Computed values

[r2SCAN-L] Ca2Cu4S3Se [Cm, monoclinic] (remark: doubtful: it includes the strain energy of another functional's geometry): ΔH_mix relative to CaCu2S2 (P-3m1) and CaCu2Se2 (P-3m1) = 4.788 meV/atom